DFT results

an individual gallium atom adsorbed on Si(111) whose outermost atoms are each terminated by one hydrogen atom was studied in transition-state theory on r2SCAN+rVV10 (remark: this method missed its lab check on barriers; may depend on the cell and k-mesh), where its jump rate per path along the easiest diffusion direction at 25 °C equals 7.8e+10 s⁻¹. a single W atom adsorbed on a pseudomorphic Zn bilayer on Cu(111) was studied in transition-state theory on RPBE with r2SCAN+rVV10's prefactor (remark: not checked against measurements; the adatom is metastable, as it's lower once it enters or rearranges the surface; functionals disagree on its spin; the added element's arrangement is assumed), where its jump rate per path along the easiest diffusion direction at 25 °C equals 0.0023 s⁻¹, its jump rate per path along the easiest diffusion direction at 100 °C equals 2.7 s⁻¹, its jump rate per path along the easiest diffusion direction at 250 °C equals 8800 s⁻¹ and its jump rate per path along the easiest diffusion direction at 400 °C equals 770000 s⁻¹. Within transition-state theory on r2SCAN+rVV10, a single Co adatom on two layers of pseudomorphic Ta on Mo(110) (remark: not checked against measurements; functionals disagree on its spin; the added element's arrangement is assumed) is found to have a jump rate per path along the easiest diffusion direction at 25 °C of 260000 s⁻¹, a jump rate per path along the easiest diffusion direction at 100 °C of 6.5e+06 s⁻¹, a jump rate per path along the easiest diffusion direction at 250 °C of 2.5e+08 s⁻¹ and a jump rate per path along the easiest diffusion direction at 400 °C of 1.9e+09 s⁻¹.